Computed values

Formula, Space group, Method, Shortest distance from Bi to its first shell of neighbours [Å], Longest distance from Bi to its first shell of neighbours [Å]
NiBi2, #12, r2SCAN, 2.717, 2.931